Calculated properties

Formula	Space group	System	Functional	Remark	Result
Al2GeS	I-42d	-	GGA-PBEsol	-	bulk modulus K 66 GPa
Cu5As	Cmmm	using the Fe5As cell parameters	r²SCAN	doubtful: it relaxed to a cell whose proportions differ from the given one's by over 8%	min. optical phonon freq. at Γ (imag. as negative) 13.05 cm-1